Calculated properties

An In atom (bonded to 5 O at 2.04 to 2.39 Å) in amorphous-phase In2O3 (defect-free, quenched sample 4) was studied in HSE06 on r²SCAN geometries (remark: such values missed their lab check, which had only other elements; a learned potential made the glass), where its indium-115 quadrupolar coupling C_Q equals -323 MHz.
Within PBEsol ΔSCF on r²SCAN geometries, an O atom (bonded to 2 Zr at 2.08 to 2.28 Å and 2 Hf at 2.16 to 2.21 Å; 2.4 Å from the defect's centre; 4.1 Å into the orthorhombic Hf0.5Zr0.5O2 from the electrode's outer plane that the polarization points away from) at an O vacancy (3.8 Å into the orthorhombic Hf0.5Zr0.5O2 from the electrode's outer plane that the polarization points away from) in a stack of o-Hf0.5Zr0.5O2 layer with TiN(111) contacts on both sides and a surplus of 5.6 O atoms per nm² (remark: atoms' shifts narrowly missed their lab check; one small model of the interface; the oxide has a head-to-head domain wall; the oxide's binding energies are probably too high) is found to have an O 1s CEBE (zero at E_F, scale calibrated to one measured line) of 531.81 eV.
Within scalar-relativistic r²SCAN, the vanadium–thallium neutral-atom pair in isolation (lowest electronic state found, positive if the Tl end is positive) is found to have a dipole moment μ at an interatomic distance of 0.3 Å of 1.40 D, a dipole moment μ at an interatomic distance of 0.35 Å of 1.47 D, a dipole moment μ at an interatomic distance of 0.4 Å of -0.23 D, a dipole moment μ at an interatomic distance of 0.45 Å of -0.30 D, a dipole moment μ at an interatomic distance of 0.5 Å of -0.57 D and a dipole moment μ at an interatomic distance of 0.6 Å of -4.09 D.
the reaction SiI2CH3* → CH3* + SiI2* on Mo(110) was studied in harmonic transition-state theory on r²SCAN+rVV10//rev-vdW-DF2 (remark: the same calculation in rev-vdW-DF2 missed its lab check on barriers; a reactant or product has no intact minimum; further bonds break past the saddle), where its log10 of the forward rate constant in s⁻¹ at 200 °C equals 1.8, its log10 of the forward rate constant in s⁻¹ at 300 °C equals 3.6 and its log10 of the forward rate constant in s⁻¹ at 400 °C equals 4.9.
Within rev-vdW-DF2, Rh(CH2CHCHCH2)Cp adsorbed on Rh(211) (remark: this method missed its lab check on binding energies) is found to have a free energy of adsorption with harmonic vibrational contributions at 200 °C and 10 Pa of -2.57 eV, a free energy of adsorption with harmonic vibrational contributions at 300 °C and 10 Pa of -2.29 eV and a free energy of adsorption with harmonic vibrational contributions at 400 °C and 10 Pa of -2.02 eV.
C on Al's site in wurtzite AlN (P63mc) (charge -1, C relaxed off the site) was studied in HSE06 hybrid DFT, where its carbon–nitrogen separation for the 4th closest N in the combined coordination environment of C and its unrelaxed site equals 3.14 Å and its radial force constant for the 4th shortest C–N contact (counting N atoms neighbouring C or its unrelaxed site) equals -0.3 eV/Å².
Within DD-PBE0 on r²SCAN+rVV10 geometries, Ga-doped rutile TiO2 with 2 Ga replacing Ti and 1 O vacancy per 8 formula units (lowest arrangement found, (110) film at 0% biaxial strain, space group Cm) (remark: not checked against measurements; for one orientation of the dopants) is found to have a calculated E_gap of 3.5 eV.
intermediate 1 for Si-N scission in SiF3-NHSiH3 (Si3N4 cluster model) by aqueous OH⁻ (3 further explicit waters, etchant at 1 mol/L, associative path; at this point: adduct) was studied in B3LYP-D4/C-PCM, where its silicon–nitrogen separation along the bond to the leaving group equals 1.735 Å, its length of the new Si-O bond equals 1.679 Å and its angle of the new bond relative to the bond to the leaving group equals 125 degrees.